- ZB Al0.67Sc0.33N containing 4.17% lutetium (cation basis), no applied stress, one SQS realization with cell contents Al30Sc16Lu2N48: r2SCAN+rVV10 ECN(Al) 4.0, average bond length l_av of Al 1.915 Å, ECN(Sc) 4.0, average bond length l_av of Sc 2.076 Å, ECN(Lu) 4.0, average bond length l_av of Lu 2.144 Å
- the aqueous cleavage of the Si-H bond of Si(GeH3)(OH)2-H (a cluster model of SiGe) by F⁻, 3 further explicit waters, etchant at 1 mol/L, an alternative to the lowest path found, associative path: r2SCAN-D4/SMD//B3LYP-D4 (remark: this method missed its lab check) Gibbs free energy barrier at 25 °C (largest rise from the reactants or any preceding minimum) 51.9 kJ mol⁻¹
- gaseous In(iPr-amd), iPr-amd: N,N'-diisopropylacetamidinato: ωB97M-V//PBE0-D3(BJ) ground-state spin multiplicity (2S+1) 1
- OH-covered monoclinic HfO2(-111) (2.3 terminal OH nm⁻², 2.3 bridging OH nm⁻²), band of the skeletal bend at C bonded to Mo and O (mixed with the skeletal bend at Mo bonded to five C and O; skeletal bend at O bonded to C and Hf; the highest in wavenumber of 3 such; 2 modes per cell) at the reacting site after the step Mo(CO)6 → Mo(CO)5* + CO, in-plane cell area of 1.3 nm²: r2SCAN+rVV10 (remark: the product may have lower forms) weight of the assigned motion in the band 41 %
- vacancy-compensated Mg-doped Pca2₁ HfO2, Mg on 3.12% of cation sites and vacancies on 1.56% of O sites, film orientation (001), biaxial strain -1%, one Hf31MgO63 SQS, switching path: uniform, via tetragonal: r2SCAN+rVV10 mean anion travel with respect to the cation sublattice 0.555 Å, path-averaged Z* per anion -1.98 e
- low-cristobalite SiO2 (101) facet terminated by single silanols at 4.9/nm², O atom (in Cl3H2HfO3Zr; bonded to Zr and Hf) of the adsorbed product of the step Hf-O-H* + ZrCl4 → Hf-O-ZrCl3* + HCl (earlier: HfCl4 binds at O-H and loses Cl as HCl, then H2O replaces the grafted group's Cl with OH, releasing HCl (three times)), adsorbed at a surface density of 0.61 × 10¹⁴ per cm²: r2SCAN on r2SCAN+rVV10 geometries (remark: the product may have lower forms) ground-state Bader charge of O -1.21 e, q_Bader(O) with the core hole (hole charge included) -0.73 e, Bader electrons gained by the adsorbate upon core-hole creation (overestimates the charge transfer) 0.14
- wurtzite GaN [P63mc], F on N's site next to a vacancy of Ga, charge -1, Cs symmetry, atom: the defect's F, with 3 Ga as neighbours: r2SCAN highest single-atom vibrational wavenumber with all other atoms frozen 307 cm⁻¹, ν̃_E (intermediate-stiffness axis, all other atoms fixed) 293 cm⁻¹, Einstein wavenumber along the softest principal axis (all other atoms fixed) 234 cm⁻¹, Einstein wavenumber ν̃_E in the stiffest direction with the remaining atoms held fixed (supercell of 72 sites, one k-point) 307 cm⁻¹
- reaction HCl* → Cl* + H* on Al-terminated θ-CuAl2(001) precovered with 9.6 Cl per nm², in-plane cell area 1.46 nm²: r2SCAN+rVV10//rev-vdW-DF2 (remark: the same calculation in rev-vdW-DF2 missed its lab check on clean surfaces' barriers; the surface itself rearranges; an adsorbed state may be short-lived; the layer has a lower arrangement that the search missed; may include a further rebuilding of the surface) reverse barrier referenced to the products adsorbed separately 1.62 eV
- amorphous Hf2Si2O5N2, reaction Hf-N + H2O → Hf-OH + H-N of one molecule with one Hf-N bond, at one 2.08 Å bond picked for a low transition state and for a low product, with the attacked Hf bonded to 3 N and 2 O, and the leaving N to 1 Si and 2 Hf at angles of 97° and 117° to the bond, in the product: r2SCAN+rVV10 (remark: a learned potential made the glass; other bonds change too; the attacked bond doesn't fully break) attacked-Hf Bader charge 2.51 e, leaving N Bader charge -1.86 e, Bader charge of the oxygen from the molecule -1.33 e, net Bader charge on the transferring H 0.46 e
- bare Ru(0001) surface, ordered monolayer of the carboxylic acid C9H18O2 (R-COOH → RCOO* + ½ H2, R = octyl), molecules packed at 4.54 per nm², 2 to a cell: rev-vdW-DF2 (remark: this kind of calculation missed its lab check) z_max(molecules) − z_max(uncoated surface), excluding H atoms 10.7 Å
- *SiH3SiH2SiH2 → *SiH3SiH2 + *SiH2 on the Si-terminated (111) facet of CoSi2: rev-vdW-DF2 (remark: this method missed its lab check; a pose with a barely broken bond is lower) energy barrier for the surface reaction from the adsorbed initial state 0.23 eV
- Ag at the coincidence interface of Cu(111) with Ti(0001), one solute atom per 0.66 nm², matched at 4:3 surface cells, rotated by 30°, Ti strained by -0.6% and -0.6%: r2SCAN (remark: not checked against measurements; an idealized interface, with no sites tried inside the Ti) segregation energy at the most stable site, relative to a substitutional site in bulk Cu (negative = favorable segregation) -0.07 eV
- vacancy-compensated Sc-doped ZrO2 (monoclinic, P21/c) with 18.8% Sc on cation sites and 4.69% vacancies on O sites, no applied stress, one SQS realization with cell contents Zr26Sc6O61: PBEsol (remark: not checked against measurements; a more distorted form of the stress-free polar phase is lower) energy relative to the polar o-phase (Pca2_1) -65.7 meV per formula unit
- Ti3Pt5 [Ibam], r2SCAN structure, axes a < c < b: r2SCAN ballistic-limit conductance per cross-sectional area, current crossing the (001) plane 0.358 ×10¹⁵ S/m², ballistic-limit conductance per cross-sectional area, current crossing the (100) plane 0.416 ×10¹⁵ S/m², ballistic-limit conductance per cross-sectional area, current crossing the (010) plane 0.296 ×10¹⁵ S/m², ballistic-limit conductance per cross-sectional area, current crossing the (110) plane 0.399 ×10¹⁵ S/m², ballistic-limit conductance per cross-sectional area, current crossing the (101) plane 0.400 ×10¹⁵ S/m², ballistic-limit conductance per cross-sectional area, current crossing the (011) plane 0.350 ×10¹⁵ S/m²
- SiBr3Cl(ads) on Si-terminated TiSi2(111), C54 phase: rev-vdW-DF2 d_Cl–Si of the adsorbed species 2.04 Å, d_Si–Br of the adsorbed species 2.21 Å
- Ir(111), with a quarter layer of O in fcc hollows (2×2), C atom (in C6H5CoO; bonded to H, 2 C and Co; one of 5 alike) of reacted CoCp(CO)2 (split into C6H5CoO (on Ir) and CO (on Ir)), coverage 0.98 per nm²: PBEsol ΔSCF on r2SCAN+rVV10 geometries (remark: not checked against measurements; other products may be lower) core-level C 1s binding-energy shift (relative to C bonded to H, 2 C and Co in gaseous CoCp(CO)2, after adding the adsorbate-free surface's work function) -1.06 eV